r²SCAN gives KGdPd6 (Fm-3m) a density of 9.81 g/cm³, an E_hull (compound itself excluded from the hull) of 192 meV/atom, an energy of cohesion of 3.94 eV per atom and a density of states at the Fermi energy of 0.72 per eV per atom.